First-principles data

## Ni (Fm3̄m, no. 225), free-standing [110] NW (diameter 0.99 nm), 18 atoms/cell
r2SCAN on rescaled PBEsol geometries results
largest local magnetic moment on any atom: 0.86 Bohr magnetons
min. on-site moment μ_min (negative if antiparallel to μ_max): 0.75 Bohr magnetons
sum of local magnetic moments per 18-atom cell: 14.54 Bohr magnetons

## MoP (P-6m2), free-standing 1.66 nm diameter [10-10] nanowire, 84 atoms per repeat, as Mo42P42
RPBE on rescaled r2SCAN geometries results
remark: functionals differ widely on its moments
largest local magnetic moment on any atom: 0.68 Bohr magnetons
min. on-site moment μ_min (negative if antiparallel to μ_max): -0.65 Bohr magnetons
sum of local magnetic moments per 84-atom cell: 1.72 Bohr magnetons

## TaN (Fm3̄m, no. 225), free-standing [110] NW (diameter 0.59 nm), 8-atom Ta₄N₄ repeat unit
RPBE on rescaled r2SCAN geometries results
largest local magnetic moment on any atom: 0.29 Bohr magnetons
min. on-site moment μ_min (negative if antiparallel to μ_max): -0.29 Bohr magnetons
sum of local magnetic moments per 8-atom cell: 0.00 Bohr magnetons

## GaN (P6₃mc, no. 186), cleavage fracture along a (101̄0) sheet of H_i defects, WZ phase, H coverage of the plane 6.04 nm⁻² = 1 per 1×1 surface cell, cell charge q = 0, interlayer distance at the cut 1.84 Å, both surfaces Ga–N terminated
r²SCAN results
largest site magnetic moment with the two halves pulled rigidly apart by 0.25 Å: 0.16 Bohr magnetons
largest site magnetic moment with the two halves pulled rigidly apart by 0.45 Å: 0.14 Bohr magnetons
largest site magnetic moment with the two halves pulled rigidly apart by 0.65 Å: 0.12 Bohr magnetons
largest site magnetic moment with the two halves pulled rigidly apart by 0.9 Å: 0.14 Bohr magnetons
largest site magnetic moment with the two halves pulled rigidly apart by 1.4 Å: 0.21 Bohr magnetons
largest site magnetic moment with the two halves pulled rigidly apart by 2.2 Å: 0.24 Bohr magnetons

## Cu (Fm3̄m, no. 225), (100) cleavage with Mo replacing Cu atoms at the fracture plane, molybdenum sheet concentration 3.92/nm², equivalent to 1 in every 4 primitive planar cells, neutral supercell, split at an interlayer distance of 1.79 Å
r²SCAN results
largest site magnetic moment with the two halves pulled rigidly apart by 0.45 Å: 1.03 Bohr magnetons
largest site magnetic moment with the two halves pulled rigidly apart by 0.59 Å: 1.17 Bohr magnetons
largest site magnetic moment with the two halves pulled rigidly apart by 0.65 Å: 1.23 Bohr magnetons
largest site magnetic moment with the two halves pulled rigidly apart by 0.9 Å: 1.46 Bohr magnetons
largest site magnetic moment with the two halves pulled rigidly apart by 1.4 Å: 1.78 Bohr magnetons
largest site magnetic moment with the two halves pulled rigidly apart by 2.2 Å: 1.93 Bohr magnetons

## RuAl (Pm3̄m, no. 221), (110) cleavage with Si replacing Ru atoms at the fracture plane, 1.99 Si/nm² (1 per 4 in-plane primitive cells), charge-neutral cell, cleaved between planes 2.11 Å apart, Ru and Al in the outermost layer of both faces
r²SCAN results
remark: r2SCAN probably overstates the clean faces' magnetism
largest site magnetic moment with the two halves pulled rigidly apart by 0.54 Å: 0.17 Bohr magnetons
largest site magnetic moment with the two halves pulled rigidly apart by 0.65 Å: 0.25 Bohr magnetons
largest site magnetic moment with the two halves pulled rigidly apart by 0.9 Å: 0.35 Bohr magnetons
largest site magnetic moment with the two halves pulled rigidly apart by 1.4 Å: 0.43 Bohr magnetons
largest site magnetic moment with the two halves pulled rigidly apart by 2.2 Å: 0.43 Bohr magnetons
maximum atomic moment m_max in the large-separation limit of rigid cleavage: 0.41 Bohr magnetons

## Rh (Fm3̄m, no. 225), freestanding (110) thin film (t = 2.96 nm), thickness of 22 atomic planes
RPBE on rescaled r2SCAN geometries results
remark: functionals differ widely on its moments
largest local magnetic moment on any atom: 0.00 Bohr magnetons

## MgAl₂O₄ (Fd3̄m, no. 227), (111) cleavage, spinel structure, cut between atomic planes 0.58 Å apart, Mg outermost on one side and Al on the other
r²SCAN results
largest site magnetic moment with the two halves pulled rigidly apart by 1.9 Å: 0.26 Bohr magnetons
largest site magnetic moment with the two halves pulled rigidly apart by 2.6 Å: 0.32 Bohr magnetons
largest site magnetic moment with the two halves pulled rigidly apart by 3.6 Å: 0.37 Bohr magnetons

## CoAl (Pm3̄m, no. 221), free-standing [100] NW (diameter 2.11 nm), 88-atom Al₄₄Co₄₄ repeat unit
r2SCAN on rescaled PBEsol geometries results
remark: another spin state competes
largest local magnetic moment on any atom: 1.71 Bohr magnetons
min. on-site moment μ_min (negative if antiparallel to μ_max): -0.96 Bohr magnetons
sum of local magnetic moments per 88-atom cell: 10.59 Bohr magnetons

## Mo₂C (Pbcn, no. 60), (010) cleavage, ζ-Fe₂N-type, a shortest and b longest, d = 1.54 Å between the separated planes, Mo and C outermost on both halves
r²SCAN results
remark: r2SCAN probably overstates the clean faces' magnetism
largest site magnetic moment with the two halves pulled rigidly apart by 1.9 Å: 0.22 Bohr magnetons
largest site magnetic moment with the two halves pulled rigidly apart by 2.6 Å: 0.34 Bohr magnetons
largest site magnetic moment with the two halves pulled rigidly apart by 3.6 Å: 0.40 Bohr magnetons
maximum atomic moment m_max in the large-separation limit of rigid cleavage: 0.48 Bohr magnetons

## BeTe (F4̄3m, no. 216), (100) cleavage, cleavage between adjacent Be and Te planes spaced 1.42 Å apart
r²SCAN results
largest site magnetic moment with the two halves pulled rigidly apart by 1.9 Å: 0.16 Bohr magnetons
largest site magnetic moment with the two halves pulled rigidly apart by 2.6 Å: 0.22 Bohr magnetons
largest site magnetic moment with the two halves pulled rigidly apart by 3.6 Å: 0.24 Bohr magnetons

## OsAl (Pm3̄m, no. 221), free-standing [111] NW (diameter 0.57 nm), 10-atom Al₅Os₅ repeat unit
PBEsol on rescaled r2SCAN geometries results
remark: partly reconstructed from the ideal cut; functionals differ widely on its moments
largest local magnetic moment on any atom: 0.14 Bohr magnetons
min. on-site moment μ_min (negative if antiparallel to μ_max): 0.00 Bohr magnetons
sum of local magnetic moments per 10-atom cell: 0.38 Bohr magnetons

## Ta2Si (I4/mcm), free-standing 0.98 nm diameter [001] nanowire, 24 atoms per repeat, as Ta16Si8
r²SCAN results
remark: partly reconstructed from the ideal cut; magnetic here, unlike the bulk, perhaps spuriously; functionals differ widely on its moments
largest local magnetic moment on any atom: 0.41 Bohr magnetons
min. on-site moment μ_min (negative if antiparallel to μ_max): -0.03 Bohr magnetons
sum of local magnetic moments per 24-atom cell: 1.28 Bohr magnetons

## BP (F4̄3m, no. 216), (111) cleavage, cleavage between adjacent B and P planes spaced 1.96 Å apart
r²SCAN results
remark: may depend on the slab's thickness
maximum atomic moment m_max in the large-separation limit of rigid cleavage: 0.32 Bohr magnetons

## Ru₂Si (Pnma, no. 62), free-standing [010] NW (diameter 0.93 nm), 21-atom Ru₁₄Si₇ repeat unit
RPBE on rescaled r2SCAN geometries results
remark: functionals differ widely on its moments
largest local magnetic moment on any atom: 0.78 Bohr magnetons
min. on-site moment μ_min (negative if antiparallel to μ_max): -0.12 Bohr magnetons
sum of local magnetic moments per 21-atom cell: 2.42 Bohr magnetons

## TiAl (P4/mmm, no. 123), freestanding (111) thin film (t = 2.31 nm), 10 atomic monolayers, 4-atom cell indexing
RPBE on rescaled r2SCAN geometries results
remark: a lower magnetic state may have been missed; functionals differ widely on its moments
largest local magnetic moment on any atom: 0.91 Bohr magnetons
min. on-site moment μ_min (negative if antiparallel to μ_max): -0.09 Bohr magnetons
sum of local magnetic moments per 20-atom cell: 1.92 Bohr magnetons

## ZrSi₂ (Cmcm, no. 63), free-standing [001] NW (diameter 0.59 nm), 6-atom Zr₂Si₄ repeat unit
RPBE on rescaled r2SCAN geometries results
largest local magnetic moment on any atom: 0.40 Bohr magnetons
min. on-site moment μ_min (negative if antiparallel to μ_max): 0.00 Bohr magnetons
sum of local magnetic moments per 6-atom cell: 0.80 Bohr magnetons

## Co (P6₃/mmc, no. 194), (0001) cleavage with Bi replacing Co atoms at the fracture plane, bismuth sheet concentration 4.78/nm², equivalent to 1 in every 4 primitive planar cells, neutral supercell, split at an interlayer distance of 1.98 Å
GGA-PBEsol results
largest site magnetic moment with the two halves pulled rigidly apart by 2.2 Å: 1.79 Bohr magnetons
maximum atomic moment m_max in the large-separation limit of rigid cleavage: 1.79 Bohr magnetons

## CoSi (P2₁3, no. 198), freestanding (100) thin film (t = 3.07 nm), 56 atomic layers, both surfaces Co/Si-terminated and cleaved 1.32 Å above the next Co/Si layer
r²SCAN results
remark: magnetic here, unlike the bulk, perhaps spuriously; functionals differ widely on its moments
largest local magnetic moment on any atom: 1.30 Bohr magnetons
min. on-site moment μ_min (negative if antiparallel to μ_max): -0.10 Bohr magnetons
sum of local magnetic moments per 56-atom cell: 5.44 Bohr magnetons

## HfN (Fm-3m), free-standing 0.43 nm diameter [110] nanowire, 4 atoms per repeat, as Hf2N2
r²SCAN results
remark: magnetic here, unlike the bulk, perhaps spuriously
largest local magnetic moment on any atom: 0.34 Bohr magnetons
min. on-site moment μ_min (negative if antiparallel to μ_max): -0.34 Bohr magnetons
sum of local magnetic moments per 4-atom cell: 0.00 Bohr magnetons

## Ta₂N (P3̄m1, no. 164), freestanding (101̄0) thin film (t = 1.78 nm), atomic layers: 20, termination: Ta on both faces, as-cut spacing to next Ta layer: 0.89 Å
r²SCAN results
remark: magnetic here, unlike the bulk, perhaps spuriously; functionals differ widely on its moments
largest local magnetic moment on any atom: 0.22 Bohr magnetons
min. on-site moment μ_min (negative if antiparallel to μ_max): -0.22 Bohr magnetons
sum of local magnetic moments per 20-atom cell: 0.00 Bohr magnetons

## ZnTe (F4̄3m, no. 216), (111) cleavage, cleavage between adjacent Zn and Te planes spaced 2.65 Å apart
r²SCAN results
largest site magnetic moment with the two halves pulled rigidly apart by 3.6 Å: 0.08 Bohr magnetons

## Ag (Fm3̄m, no. 225), freestanding (111) thin film (t = 0.71 nm), 3 atomic layers thick, top surface covered by an ordered nitrogen overlayer at 6.9 atoms nm⁻²
RPBE on rescaled r2SCAN geometries results
largest local magnetic moment on any atom: 0.00 Bohr magnetons

## Os₂Al₃ (I4/mmm, no. 139), free-standing [100] NW (diameter 0.47 nm), 4-atom Al₂Os₂ repeat unit
RPBE on rescaled r2SCAN geometries results
remark: the relaxation wasn't fully converged
largest local magnetic moment on any atom: 0.64 Bohr magnetons
min. on-site moment μ_min (negative if antiparallel to μ_max): -0.02 Bohr magnetons
sum of local magnetic moments per 4-atom cell: 1.23 Bohr magnetons